According to PET-OMat-S (machine-learned potential), monoclinic Pd5Zn6 in C2/m has an energy of formation of -0.5 eV per atom. At the PET-MAD-S 1.6 (machine-learned potential) level, Ag2Cu7Al3 in Imm2 shows an energy of formation of -0.1 eV per atom. According to GGA-PBEsol, Hf2IrPd in Cmcm has an energy of formation of -0.8 eV per atom. According to HSE, trigonal Co2Fe3Pt in P-3m1 (remark: doubtful: it includes the strain energy of another functional's geometry) has an energy of formation of -0.4 eV per atom. According to r²SCAN, monoclinic Mo4TaW2 in Cm has an energy of formation of -0.1 eV per atom. At the BEEF-vdW level, orthorhombic Ir2Ru3Sc6 in Immm shows an energy of formation of -0.7 eV per atom. According to r2SCAN+rVV10, tetragonal La2NiY in P4mm has an energy of formation of -0.1 eV per atom. At the r²SCAN level, LuIrAl in P-62m shows an energy of formation of -1.0 eV per atom.